First-principles data

Calculations on Pt2Al3 (space group P-3m1) with revPBE yield a lattice constant a of 4.259 Å and a lattice constant c of 5.254 Å. Measurements on it find a = 4.209 Å (hexagonal).